Calculated properties

Compound  Symmetry  Case  Method  Remark  Energy of formation for net charge +1 with the electron chemical potential at the VBM [eV]  Energy of formation for net charge 0 with the electron chemical potential at the VBM [eV]  Energy of formation for net charge -1 with the electron chemical potential at the VBM [eV]
wurtzite ZnO  P63mc  N on O's site, in the growth that favours it most  r2SCAN with HSE06 band edges  -  1.60  2.41  3.98
OsGa3  P42/mnm  Sn on Ga's site, site 8j at 0.35 0.35 0.27, in the growth that favours it most  r2SCAN with HSE06 band edges  further charges may be stable  -0.28  0.77  1.62